PBEsol run on ordered Si0.5Ge0.5 (Cm) finished: a-axis lattice constant = 13.03 Å, b = 3.933 Å, c-axis lattice parameter = 11.11 Å
PBEsol run on Cd2STe (R3m), (11-20) surface, 6.7 Å film finished: computed smallest valence-to-conduction band gap at the same k-point = 1.447 eV
PBE+D3(BJ) run on ordered GaTe0.5Se0.25S0.25 (P3m1), Sn_Ga defect (site 4 of 4), 25% Sn finished: a-axis lattice constant = 3.844 Å, c-axis lattice parameter = 16.52 Å, mean distance between the dopant and its 4 nearest neighbours = 2.907 Å, ΔV/V (per-atom volumes) = 0.049 %
vdW-DF-C09 run on ordered MoS1.25Se0.25Te0.5 (P3m1), neutral Te_i defect, 36-atom cell, from the pure elements (remark: doubtful: it includes the strain energy of another functional's geometry) finished: E_form = 2.28 eV
rVV10 run on GeSb2S2Te2 (R3m), 2D form, 2 layers finished: cleavage energy Ecl = 0.42 J m⁻²
LDA run on ordered AlP0.8As0.2 (R3m), neutral V_Al defect (site 3 of 5), 30-atom cell (remark: doubtful: the moment doesn't fit the electron count, so bands are partly filled on this k-mesh) finished: net spin magnetisation per cell = 1.667 Bohr magnetons, maximum spin magnetic moment on a single atom = 0.418 Bohr magnetons
r2SCAN run on SnGe2N4 (P2_1/m) finished: average electron effective mass = 0.20 m_0
PBEsol run on InGa3Al2N6 (P3m1), neutral Li_i defect, 36-atom cell finished: displacement d_max of the most displaced host atom = 0.130 Å
LDA run on ordered PdSi0.5Ge0.5 (Pmc2_1) finished: density of states N(E) averaged over approximately EF ± 0.2 eV = 0.245 states/eV per atom
PBEsol run on Co3S4 (I41/amd), neutral S vacancy, 28-atom cell finished: density of states N(E) averaged over approximately EF ± 0.4 eV = 0.670 states/eV per atom, degree of spin polarisation around EF = -4.66 %, net spin magnetisation per cell = 1.846 Bohr magnetons, maximum spin magnetic moment on a single atom = 1.216 Bohr magnetons
r2SCAN run on (100)-oriented ordered Ge0.8Si0.2 surface (C2/m), 17.1 Å film, hydrogen-capped (remark: doubtful: the cell's symmetry or starting geometry may have kept it from a lower structure) finished: CBM depth below vacuum = 3.44 eV
LDA run on YScInN3 (Pmmm) (remark: doubtful: it includes the strain energy of another functional's geometry) finished: Sc2InN3–Y2InN3 mixing energy (Pmmm endmembers as reference) = 21.59 meV atom⁻¹
LDA run on GaSe, 2D form finished: CBM depth below vacuum = 3.95 eV
PBE+D3(BJ) run on WMoS4 (Cm), sheet, 2 layers finished: cleavage energy Ecl = 0.56 J m⁻²
RPBE run on ScAu2, (001) thin film, about 13 Å thick, with Ag for the outermost Au finished: vacuum work function = 4.21 eV
PBE run on In3Ga2AlP6 (Pm) finished: formation energy = -0.34 eV/atom